amorphous Ga-Zn-O with Ga:Zn = 1:1, Zn atom (neighbours O at 1.96, 1.96 and 1.99 Å; nearest metal Zn at 2.95 Å; 1.91 Å from the defect) with the most spin in its sphere at an O vacancy (charge +1; the missing O was bonded to 2 Ga and 1 Zn; nearest metals Zn at 1.9 Å, Ga at 2.1 Å, Ga at 2.3 Å, Ga at 3.2 Å and Zn at 3.2 Å) | DFT (r2SCAN) (remark: a learned potential made the glass; it may ionize in a larger cell; this form is never the stable one in HSE06) | local s spin magnetization inside the PAW sphere: 0.094 electrons | α minus β p-electron population in the atom's PAW sphere: 0.056 electrons | nd↑ − nd↓ in the atom's PAW sphere: -0.006 electrons